Q: What does DFT-r2SCAN give for monoclinic Sc2Zr2Se5S [Pm, #6]?
A: The volume is 24.0 Å³/atom.